DFT results

crystal & theory & remark & high-frequency dielectric constant & static relative permittivity \\
\hline
amorphous 24.2In₂O₃·44.7ZnO·31.1SnO₂ & r2SCAN+rVV10 & a learned potential made the glass & 4.45 & 16.5 \\
amorphous Si81B19 oxynitride with 68% N & r2SCAN+rVV10 & a learned potential made the glass & 3.44 & 6.74 \\
a-Si₀.₆₈Al₀.₃₂O₀.₄₃₉N₀.₉₃₄ & r2SCAN+rVV10 & a learned potential made the glass & 3.55 & 7.99 \\
a-Si₀.₉₁Sr₀.₀₉O₀.₅₈₈N₀.₈₈₂ & r2SCAN+rVV10 & a learned potential made the glass & 3.32 & 7.53 \\